Computed values

CuMnLaP2 in I-4m2 was studied in r2SCAN, where its volume equals 17.9 Å³ per atom.